r2SCAN meta-GGA gives $\mathrm{In_{Ge}}$-$\mathrm{Bi_{Ge}}$ in diamond-cubic germanium in Fd-3m, #227 (at the measured lattice, charge 0, atom: In with 3 Ge at 2.53 to 2.54 Å and 1 Bi at 2.81 Å, part of the defect) an In Bader charge q (ground state) of 0.37 e.